Computed values

When TiV2W3N6 (space group Imm2) (-3% uniaxial strain along [001]) is calculated with r²SCAN, the calculated band gap Eg is 0.00 eV.
We ran HSE06@PBE on GaAl5Sb3As3 (space group Pm) (+1.5% uniaxial strain along [001]) and found that its calculated band gap Eg is 1.14 eV.
We ran HSE06@PBE on SrAl2HfO6 (space group P4/mmm) and found that its calculated band gap Eg is 3.95 eV.
We ran r²SCAN on W3Mo4 (space group R3m) (+1.5% uniaxial strain along [0001]) and found that its calculated band gap Eg is 0.00 eV.
We ran HSE06@PBE on an isolated sheet of HfSe2 (+0.8% biaxial strain in its plane) and found that its calculated band gap Eg is 1.38 eV.
When InAl5P2As4 (space group Pmm2) (-2.4% biaxial strain in the (010) plane) is calculated with HSE06@PBE, the calculated band gap Eg is 1.64 eV.
We ran PBE on WFe2Al (space group Fm-3m) (on the lattice of NbFe2Al) and found that its calculated band gap Eg is 0.00 eV.
We ran r²SCAN on ordered InTe0.5Se0.25S0.25 (space group P3m1) (-1.5% biaxial strain in the (0001) plane) and found that its calculated band gap Eg is 0.66 eV.